{"compound": "bare InSb(110)", "system": "reaction CBr4(g) → CBr3* + Br* (dissociative adsorption; CBr3 goes to the Sb atom and Br to the In atom) at two bonded surface atoms (bare In and bare Sb), in-plane supercell area 1.80 nm²", "method": "r2SCAN+rVV10", "C-Sb bond length of the newly formed bond in the product [Å]": 2.25, "Br-In bond length of the newly formed bond in the product [Å]": 2.54}
{"compound": "clean GaSb(110)", "system": "reaction CCl4(g) → CCl3* + Cl* (dissociative adsorption; CCl3 goes to the Sb atom and Cl to the Ga atom) at two bonded surface atoms (bare Ga and bare Sb), 1.58 nm² cell", "method": "r2SCAN+rVV10", "C-Sb bond length of the newly formed bond in the product [Å]": 2.24, "Cl-Ga bond length of the newly formed bond in the product [Å]": 2.20}